Simulation summary

crystal; space group; theory; result; measured
CuNiV₂; P2₁/m, No. 11; DFT-r2SCAN; "highest magnetic moment on any atom 1.72 Bohr magnetons; spontaneous magnetization 0.00 T; abs(P(EF)) 0.00 %"; -
FeS₆Sc₂Ta; C2/m, No. 12; r²SCAN+rVV10; "mass per unit volume 4.14 g cm⁻³; formation energy ΔEcp relative to the most competing phases 54 meV atom⁻¹; atomization energy per atom 5.55 eV per atom"; -
Zn6O5; P-1; DFT-r2SCAN; mean atomic volume 12.3 Å³/atom; -
Mn₄ScTa; F4̄3m, No. 216; DFT (LDA); "shear modulus of elasticity 65 GPa; Young's modulus 178 GPa"; -
B8 MnO; -; r²SCAN+U; formation energy from the elements -1.86 eV per atom; MnO (cubic, Fm-3m): formation enthalpy = -385.1 kJ/mol (298 K)
MnSiTi; P6̄2m, No. 189; DFT-r2SCAN; formation energy from the elements -0.67 eV per atom; -
CsMoO3F; P-421m; DFT-HSE06; calculated smallest direct gap 2.91 eV; -
BaMnN₃Ta; C2/c, No. 15; DFT-r2SCAN; "highest magnetic moment on any atom 3.87 Bohr magnetons; spontaneous magnetization 0.00 T; energy gain of the FM state over the most stable alternative spin configuration -70 meV per magnetic atom"; -
CrInS₅Zn₂; P3m1, No. 156; r²SCAN+rVV10; "mass per unit volume 4.28 g cm⁻³; formation energy ΔEcp relative to the most competing phases 55 meV atom⁻¹; atomization energy per atom 3.70 eV per atom"; -
Al₃Li₃MnO₇; R3m, No. 160; r²SCAN+U; formation energy from the elements -2.84 eV per atom; -
N₆NbTaZr₄; Pm, No. 6; DFT-r2SCAN; "mass per unit volume 8.66 g cm⁻³; formation energy ΔEcp relative to the most competing phases 65 meV atom⁻¹; atomization energy per atom 7.18 eV per atom; electronic density of states at the Fermi level N(EF) 0.06 per eV per atom"; -
Sr7LaTi2V6O24; P4mm; DFT-r2SCAN; formation energy from the elements -3.18 eV per atom; -